Crystal; Case; Theory; Remark; Initial-state O 1s binding-energy shift (relative to its element's mean in the defect-free film) [eV]; Initial-state O 1s binding-energy shift (relative to the same atom without the defect) [eV]
a-InGaZnO4 (cooling rate 270 K/ps); "O atom (bonded to 1 In, 1 Ga and 2 Zn; 3.82 Å from the defect) at an O vacancy (charge 0; the missing O was bonded to 2 In and 1 Zn; nearest metals Zn at 1.7 Å, In at 1.9 Å, In at 2.4 Å, Zn at 2.9 Å and Zn at 3.1 Å)"; r²SCAN; "not checked against measurements; a learned potential made the glass; with the core hole its sign may differ"; 0.10; -0.06